Simulation summary

Calculations on VKBr$_5$Cl (Imm2) with DFT (LDA) (remark: doubtful: the cell and its end members may not have kept one structure) yield a formation energy referenced to the F$\bar{4}$3m phases of KVCl$_6$ and KVBr$_6$ of -16.80 meV/atom.